DFT results

Within HSE06, monoclinic CoLaN3 (C2/m) is found to have a calculated least direct gap of 1.81 eV.
Within G₀W₀@r2SCAN, tetragonal F7K3Mg2 (I4/mmm) is found to have a least direct gap by G0W0 from r2SCAN of 11.67 eV and an excess of the least direct gap over the band gap by G0W0 from r2SCAN of 0.20 eV.